Within PET-OMat-S (machine-learned potential), V6Zn2C (space group I4/mmm) is found to have a Hill-averaged shear modulus G_H of 61.49 GPa, a Young's modulus (Voigt–Reuss–Hill average) of 165.2 GPa, a Hill-averaged Poisson ratio of 0.343, a polycrystalline longitudinal elastic wave velocity v_l of 6.349 km s⁻¹, a v_t (polycrystal) of 3.102 km s⁻¹ and a Debye temperature (elastic) of 441.8 K.
Within SevenNet-l3i5+D3(BJ) (machine-learned potential), Al3B3As4Sb2 (space group P3m1) is found to have a Hill-averaged shear modulus G_H of 32.66 GPa, a Young's modulus (Voigt–Reuss–Hill average) of 85.41 GPa, an elastic stiffness constant C11 of 111.2 GPa, an elastic stiffness constant C12 of 39.28 GPa, an elastic stiffness constant C13 of 53.84 GPa and an elastic stiffness constant C33 of 167.9 GPa.
Within PET-OMat-S+D3(BJ) (machine-learned potential), HgAg2SiTe4 (space group I-42m) is found to have a Hill-averaged shear modulus G_H of 12.66 GPa, a Young's modulus (Voigt–Reuss–Hill average) of 34.74 GPa, an elastic stiffness constant C11 of 56.40 GPa, an elastic stiffness constant C12 of 40.18 GPa, an elastic stiffness constant C13 of 39.34 GPa and an elastic stiffness constant C33 of 55.42 GPa.
Within MACE-MPA-0+D3(BJ) (machine-learned potential), InGa3Sb2As2 (space group Pm) is found to have a Hill-averaged shear modulus G_H of 25.97 GPa, a Young's modulus (Voigt–Reuss–Hill average) of 67.23 GPa, a highest zone-center phonon frequency of the computed cell of 239.4 cm⁻¹, a ΔH_mix relative to InGa3Sb4 (Pm) and InGa3As4 (Pm) of 20.63 meV atom⁻¹, a Hill-averaged Poisson ratio of 0.294 and an empirical-model Hv of 3.922 GPa.
Within MACE-MPA-0 (machine-learned potential), Ti8Pb3Ge (space group Imm2) is found to have a Hill-averaged shear modulus G_H of 47.97 GPa, a Young's modulus (Voigt–Reuss–Hill average) of 127.5 GPa, a highest zone-center phonon frequency of the computed cell of 255.8 cm⁻¹, a ΔH_mix relative to Ti2Ge (P63/mmc) and Ti2Pb (P63/mmc) of 2.832 meV atom⁻¹, a Hill-averaged Poisson ratio of 0.329 and a polycrystalline longitudinal elastic wave velocity v_l of 4.805 km s⁻¹.
CaO (space group P63/mmc) was studied in PET-OMAD-S (machine-learned potential), where its Hill-averaged shear modulus G_H equals 35.74 GPa, its Young's modulus (Voigt–Reuss–Hill average) equals 94.94 GPa, its elastic stiffness constant C11 equals 123.8 GPa, its elastic stiffness constant C12 equals 94.90 GPa, its elastic stiffness constant C13 equals 48.37 GPa and its elastic stiffness constant C33 equals 200.7 GPa. Measurements on CaO (Fm-3m) find a shear modulus of 74 GPa (single crystal, 273 K) and a Young's modulus of 181 GPa (polycrystal, 273 K).
RbCsCd2As2 (space group P-3m1) was studied in SevenNet-l3i5 (machine-learned potential), where its Hill-averaged shear modulus G_H equals 11.63 GPa, its Young's modulus (Voigt–Reuss–Hill average) equals 29.17 GPa, its elastic stiffness constant C11 equals 64.32 GPa, its elastic stiffness constant C12 equals 27.02 GPa, its elastic stiffness constant C13 equals 7.03 GPa and its elastic stiffness constant C33 equals 16.06 GPa.
Within hybrid DFT (HSE06), Ag3AsSe4 (space group P-43m) is found to have a Hill-averaged shear modulus G_H of 11.39 GPa, a Young's modulus (Voigt–Reuss–Hill average) of 31.46 GPa, an elastic stiffness constant C11 of 53.67 GPa, an elastic stiffness constant C12 of 39.22 GPa, an elastic stiffness constant C44 of 15.45 GPa and a Hill-averaged Poisson ratio of 0.381.